Calculated properties

When the (010) surface plane of BaSi (#62) (4.1 Å film) is calculated with PBEsol, the electron work function is 2.04 eV.

When FrCdP (#129) is calculated with PET-MAD-S 1.6+D3(BJ) (machine-learned potential) (remark: without LO-TO splitting), the maximum zone-center phonon frequency (no LO-TO splitting) is 255 cm⁻¹.

When vanadium substituting for W (14-fold site) in Ta$_{3}$W$_{4}$Cr (#123) (1 in 16) is calculated with SevenNet-0 (machine-learned potential), the ΔE$_{sub}$ is 0.11 eV.

When Ni substituting for Zn in Sr3ZnN (R-3m) (1 in 7) is calculated with SG4, the N(E) within ~0.4 eV of E$_{F}$ is 0.755 states/eV per atom.